Simulation summary

We ran hybrid DFT (HSE06) on LiAuAl2Se4 [I-42m] (remark: doubtful) and found that its reciprocal of the direction-averaged inverse hole effective mass is 0.819 m₀. We ran DFT (r2SCAN) on Sr2LuNbO6 [C2/m] and found that its reciprocal of the direction-averaged inverse hole effective mass is 0.905 m₀, its polycrystalline shear modulus in the Voigt-Reuss-Hill approximation is 76.13 GPa, its VRH-averaged elastic modulus E is 196.2 GPa, its Voigt-Reuss-Hill Poisson ratio ν_VRH is 0.289 and its longitudinal wave velocity of the polycrystalline aggregate is 6.302 km s⁻¹. When monoclinic CaO₅Pb₂ [C2/c] is calculated with PBEsol+D3 (remark: doubtful), the reciprocal of the direction-averaged inverse hole effective mass is 3.111 m₀. When KNbO3 [Amm2] (at 7.5 GPa) is calculated with TASK (remark: doubtful), the reciprocal of the direction-averaged inverse hole effective mass is 1.334 m₀.